Calculated properties

HSE06 on r²SCAN geometries predicts that a Ga atom (bonded to 5 O; 3.89 Å from the defect) at an O vacancy holding two H (charge 0; as two H on metals; the missing O was bonded to 1 In, 1 Ga and 1 Zn; nearest metals Zn at 2.6 Å, In at 2.6 Å, Ga at 2.7 Å, Zn at 2.9 Å and Zn at 3.2 Å) in a-InGaZnO₄ at a low density of 5.53 g/cm³ (remark: such values missed their lab check; a learned potential made the glass) has a quadrupole coupling C_Q of ⁷¹Ga of 11.3 MHz.